First-principles data

transition-state theory on optB88-vdW//r2SCAN+rVV10 gives the reaction MoCl5 → MoCl4* + Cl* at a full inhibitor layer of acetylacetone (enol) (bound by Hacac → C5H7O2* + ½ H2; 3.4 per nm²), less one molecule per cell, on bare TiN(100) (1.78 nm² cell, gas at 10 Pa) (remark: not checked against measurements; an unconfirmed saddle; with estimated vibrations) a log10 of the net turnover frequency in s⁻¹ at 250 °C, neglecting competing reactions of 4.1, a log10 of the net turnover frequency in s⁻¹ at 400 °C, neglecting competing reactions of 4.1 and a log10 of the net turnover frequency in s⁻¹ at 550 °C, neglecting competing reactions of 4.0.
transition-state theory on HSE06-D3(BJ)//r2SCAN+rVV10 gives the reaction Mo(CO)5* + H2 → Mo(CO)5(H2) (which leaves the surface) on amorphous Si3N4 with 4.3 NH2 and 4.3 NH per nm², carrying the product of Mo(CO)6 → Mo(CO)5* + CO (A = 1.16 nm², P = 10 Pa) (remark: not checked against measurements; its edge-sharing tetrahedra may be unusually reactive; one patch of a glass that a learned potential made; the slab has a lower form) a log10 of the net turnover frequency in s⁻¹ at 150 °C, neglecting competing reactions of -7.7, a log10 of the net turnover frequency in s⁻¹ at 250 °C, neglecting competing reactions of -5.5, a log10 of the net turnover frequency in s⁻¹ at 350 °C, neglecting competing reactions of -4.0 and a log10 of the net turnover frequency in s⁻¹ at 450 °C, neglecting competing reactions of -2.9.
transition-state theory on rev-vdW-DF2//r2SCAN+rVV10 gives the reaction AlMe3 → AlMe2* + Me* (AlMe3 = trimethylaluminium) at a full inhibitor layer of acetic acid (bound by AcOH → C2H3O2* + ½ H2; 7.6 per nm²) on bare Ru(0001) (1.57 nm² cell, gas at 10 Pa) (remark: not checked against measurements; from a constrained structure, not a true saddle; the final products' energy is unknown; the inhibitors move aside, over an unknown barrier; with estimated vibrations) a log10 of the net turnover frequency in s⁻¹ at 150 °C, neglecting competing reactions of -34.7, a log10 of the net turnover frequency in s⁻¹ at 250 °C, neglecting competing reactions of -28.3 and a log10 of the net turnover frequency in s⁻¹ at 350 °C, neglecting competing reactions of -23.9.
transition-state theory on r2SCAN+rVV10 predicts that the reaction O-H* + Ru(tmm)(CO)3 → O-Ru(CO)3(tmm·H)* (Ru(tmm)(CO)3 = tricarbonyl(trimethylenemethane)ruthenium) on amorphous SiO₂ surface with an OH density of 4.1 nm⁻² (A = 1.45 nm², P = 10 Pa) (remark: this method missed its lab check on sticking probabilities; one patch of a glass that a learned potential made; the product can fall back, so it assumes a further step that takes 1 s; the reference surface relaxed to a lower form; the slab has a lower form) has a log10 of the net turnover frequency in s⁻¹ at 150 °C, neglecting competing reactions of -3.4, a log10 of the net turnover frequency in s⁻¹ at 250 °C, neglecting competing reactions of -4.6, a log10 of the net turnover frequency in s⁻¹ at 350 °C, neglecting competing reactions of -6.1 and a log10 of the net turnover frequency in s⁻¹ at 450 °C, neglecting competing reactions of -7.2.
transition-state theory on rev-vdW-DF2//r2SCAN+rVV10 predicts that the reaction HfI4 → HfI3* + I* at a full inhibitor layer of pyridine (bound by pyridine → C5H4N* + ½ H2; 4.7 per nm²) on Cu(111) (clean surface) (A = 1.48 nm², P = 10 Pa) (remark: not checked against measurements; the inhibitors move aside, over an unknown barrier; the product can fall back, so it assumes a further step that takes 1 s; with estimated vibrations) has a log10 of the net turnover frequency in s⁻¹ at 150 °C, neglecting competing reactions of -19.7, a log10 of the net turnover frequency in s⁻¹ at 250 °C, neglecting competing reactions of -18.5 and a log10 of the net turnover frequency in s⁻¹ at 350 °C, neglecting competing reactions of -17.7.
transition-state theory on optB88-vdW//r2SCAN+rVV10 gives the reaction O-H* + MoCl5 → O-MoCl4* + HCl at a full inhibitor layer of benzotriazole (bound by benzotriazole + OH* → C6H4N3* + H2O; 3.6 per nm²) on amorphous Al₂O₃ surface with an OH density of 7.2 nm⁻² (A = 1.11 nm², P = 10 Pa) (remark: not checked against measurements; a structure isn't fully relaxed; from a constrained structure, not a true saddle; one patch of a glass that a learned potential made; the final products' energy is unknown; the slab has a lower form; with estimated vibrations) a log10 of the net turnover frequency in s⁻¹ at 250 °C, neglecting competing reactions of -33.5, a log10 of the net turnover frequency in s⁻¹ at 400 °C, neglecting competing reactions of -26.6 and a log10 of the net turnover frequency in s⁻¹ at 550 °C, neglecting competing reactions of -22.1.
transition-state theory on HSE06-D3(BJ)//r2SCAN+rVV10 predicts that the reaction Hf(MeCp)2Me2 → Hf(MeCp)2Me* + Me* (Hf(MeCp)2Me2 = dimethylbis(methylcyclopentadienyl)hafnium) on amorphous HfO₂ surface with an OH density of 6.7 nm⁻² (A = 1.19 nm², P = 10 Pa) (remark: r2SCAN+rVV10 missed its lab check on sticking probabilities; a lower path may exist; crowded by its periodic images; one patch of a glass that a learned potential made; other bonds change too; the product can fall back, so it assumes a further step that takes 1 s; with estimated vibrations) has a log10 of the net turnover frequency in s⁻¹ at 150 °C, neglecting competing reactions of -6.8, a log10 of the net turnover frequency in s⁻¹ at 250 °C, neglecting competing reactions of -4.2, a log10 of the net turnover frequency in s⁻¹ at 350 °C, neglecting competing reactions of -4.8 and a log10 of the net turnover frequency in s⁻¹ at 450 °C, neglecting competing reactions of -6.3.
transition-state theory on r2SCAN+rVV10 predicts that the reaction Mo(cht)(CO)3 → C10H7MoO3* + H* (by C-H scission; Mo(cht)(CO)3 = tricarbonyl(cycloheptatriene)molybdenum) at a full inhibitor layer of trimethoxy(propyl)silane (bound by Si(nPr)(OMe)3 → SiC5H13O2* + CH2O* + ½ H2; 2.0 per nm²) on W(110) (clean surface) (A = 1.48 nm², P = 10 Pa) (remark: not checked against measurements; a product has no bond to the surface, and might desorb; an unconfirmed saddle; the inhibitors move aside, over an unknown barrier; with estimated vibrations) has a log10 of the net turnover frequency in s⁻¹ at 150 °C, neglecting competing reactions of -17.8, a log10 of the net turnover frequency in s⁻¹ at 250 °C, neglecting competing reactions of -15.3 and a log10 of the net turnover frequency in s⁻¹ at 350 °C, neglecting competing reactions of -13.6.
transition-state theory on rev-vdW-DF2//r2SCAN+rVV10 gives the reaction thiophene → C4H4S* (with its ring open) on bare Mo(110) (1.12 nm² cell, gas at 10 Pa) (remark: this method missed its lab check on sticking probabilities; the saddle may be that of another motion) a log10 of the net turnover frequency in s⁻¹ at 150 °C, neglecting competing reactions of 4.4, a log10 of the net turnover frequency in s⁻¹ at 250 °C, neglecting competing reactions of 4.4, a log10 of the net turnover frequency in s⁻¹ at 350 °C, neglecting competing reactions of 4.4 and a log10 of the net turnover frequency in s⁻¹ at 450 °C, neglecting competing reactions of 4.3.
transition-state theory on rev-vdW-DF2//r2SCAN+rVV10 gives the reaction MoCp2H2 → MoH(C5H5)2* + H* (MoCp2H2 = bis(cyclopentadienyl)dihydridomolybdenum) on Cu2O(100) with 5.6 bridging OH per nm² (a model of copper's native oxide) (1.43 nm² cell, gas at 10 Pa) (remark: this method missed its lab check on sticking probabilities; a lower path may exist; the product can fall back, so it assumes a further step that takes 1 s) a log10 of the net turnover frequency in s⁻¹ at 150 °C, neglecting competing reactions of -11.2, a log10 of the net turnover frequency in s⁻¹ at 250 °C, neglecting competing reactions of -9.2, a log10 of the net turnover frequency in s⁻¹ at 350 °C, neglecting competing reactions of -8.9 and a log10 of the net turnover frequency in s⁻¹ at 450 °C, neglecting competing reactions of -9.5.
transition-state theory on r2SCAN+rVV10 gives the reaction [C5H13O2Si]* + HfCl4 → Cl* + [C5H13O2Si]HfCl3* at a full inhibitor layer of trimethoxy(propyl)silane (bound by Si(nPr)(OMe)3 + H* → SiC5H13O2* + CH4O; 2.3 per nm²) on hydroxylated monoclinic ZrO₂(-111) with 4.5 bridging OH nm⁻² (A = 1.33 nm², P = 10 Pa) (remark: not checked against measurements; from a constrained structure, not a true saddle; in the adsorbed product the ligand only bridges to the surface; other bonds change too; the constraint may raise the top; the product can fall back, so it assumes a further step that takes 1 s; with estimated vibrations) a log10 of the net turnover frequency in s⁻¹ at 150 °C, neglecting competing reactions of -10.8, a log10 of the net turnover frequency in s⁻¹ at 250 °C, neglecting competing reactions of -11.4 and a log10 of the net turnover frequency in s⁻¹ at 350 °C, neglecting competing reactions of -11.9.
transition-state theory on rev-vdW-DF2//r2SCAN+rVV10 gives the reaction O-H* + hexyne → O-(hexyne·H)* (hexyne = 3-hexyne) on a-MoO₃ surface (4.1 OH nm⁻²) representing the native oxide of molybdenum (A = 1.46 nm², P = 10 Pa) (remark: this method missed its lab check on sticking probabilities; a structure isn't fully relaxed; one patch of a glass that a learned potential made; the product can fall back, so it assumes a further step that takes 1 s) a log10 of the net turnover frequency in s⁻¹ at 150 °C, neglecting competing reactions of -4.1, a log10 of the net turnover frequency in s⁻¹ at 250 °C, neglecting competing reactions of -3.5, a log10 of the net turnover frequency in s⁻¹ at 350 °C, neglecting competing reactions of -3.0 and a log10 of the net turnover frequency in s⁻¹ at 450 °C, neglecting competing reactions of -3.8.